* Ca2VO3 (space group Immm), uniaxial [010] strain of +1.6%: GGA-PBEsol volume 12 Å³ per atom
* NiAl5 (space group C2/m): DFT-LDA volume 14 Å³ per atom